{"formula": "SnGeSi₂O₈", "sg": "Pmmm, orthorhombic", "case": "shear strain of +2.25% between the [100] and [001] directions", "xc": "SevenNet-0 (machine-learned potential)", "E(ε) − E(0) [meV per atom]": 1.495, "tangential stress [GPa]": 2.213}
{"formula": "Sc₃AlSi", "sg": "Pm3̄m, cubic", "xc": "PET-OMat-S (machine-learned potential)", "wavenumber of the lowest-lying optical phonon at the Brillouin zone centre (negative if imaginary) [1/cm]": 57.93}